Computed values

r2SCAN predicts that Zr2N2O [C2/m, monoclinic] has a calculated band gap of 2.15 eV.

HSE06+D3 predicts that Mo2WSe6 [P-6m2, hexagonal] has a calculated band gap of 1.54 eV.

evGW0@r²SCAN gives MoY2Pb3O9 [P-3m1, trigonal] a calculated band gap of 2.96 eV.

HSE06 gives Fe3Co3Ni [I4mm] (+2.4% biaxial strain in the (110) plane) a calculated band gap of 0.00 eV.

HSE12 predicts that La2YBiTe2 [Imm2] (+2.4% uniaxial strain along [001], other dimensions held) has a calculated band gap of 0.00 eV.

LDA+U+SOC gives Gd3ZnO [R-3m, rhombohedral] (at the lattice parameters of MgGd3O) a calculated band gap of 0.00 eV.

GW (G₀W₀@r²SCAN) predicts that Cr2Cu2Ca2TeS5 [Pm, monoclinic] has a calculated band gap of 1.28 eV.

M06-SX predicts that Pb2Se3 [C2/c] (on the lattice of Pb2Te3) has a calculated band gap of 1.37 eV.

r²SCAN+D3(BJ) predicts that Mo2NbS3Se3 [P3m1, trigonal] (uniaxially strained by +0.5% along [1-100]) has a calculated band gap of 0.00 eV.

DD-r²SCANH predicts that rorisite (CaFCl) [P4/nmm] (+2.4% biaxial strain in the (001) plane) has a calculated band gap of 9.24 eV.

LDA gives Cu2AgSbS4 [I-42m, tetragonal] a calculated band gap of 0.00 eV.

optB88-vdW predicts that Mg3ZnPb2S4Se2 [P1] (-0.75% biaxial strain in the (001) plane) has a calculated band gap of 1.90 eV.

r2SCAN gives AlFe14Mn [Cmmm, orthorhombic] a calculated band gap of 0.00 eV.

GLLB-SC gives Cd2AuAg3O8 [P-1, triclinic] (-3.6% biaxial strain parallel to (010)) a calculated band gap of 1.57 eV.

HSE06 predicts that LuF3 (lutetium(III) fluoride) [Pmmn, orthorhombic] has a calculated band gap of 8.68 eV.

HSE06 gives Cs2CuMnI5Cl [Fmm2] (spins parallel) a calculated band gap of 0.75 eV.

r2SCAN predicts that In3Y2LaSe6 [C2/m, monoclinic] (ordered C2/m structure with 56% unlike-atom pairs) has a calculated band gap of 1.15 eV.

DSH gives SeO2 [Pmc21] (-2% biaxial strain in the (010) plane) a calculated band gap of 6.61 eV.

DD-RSH-CAM predicts that GeCl2Br2 [C2/c, monoclinic] (external pressure of 3 GPa) has a calculated band gap of 5.91 eV.

When Mg2GeO4 (spinel, Fd-3m) is measured, the optical gap is 5.1 eV (film, spectroscopic ellipsometry). DD-RSH-CAM gives Mg2GeO4 (magnesium orthogermanate) [Fd-3m, cubic] (external pressure of 5 GPa) a calculated band gap of 7.49 eV.

B3LYP predicts that SnPb5S3Te3 [P3m1, trigonal] (uniaxially strained by -2.4% along [0001]) has a calculated band gap of 1.09 eV.

Experiment gives unstrained S (orthorhombic, Fddd) a band gap of 2.6 eV. rev-vdW-DF2 gives S (elemental sulfur) [P21/c, monoclinic] (-1% biaxial strain parallel to (010)) a calculated band gap of 2.02 eV.

HSE06 gives La3Ag3Bi4 [I-43d] a calculated band gap of 0.75 eV.

HISS gives MnRu4Pb3 [I4/mmm] a calculated band gap of 0.00 eV.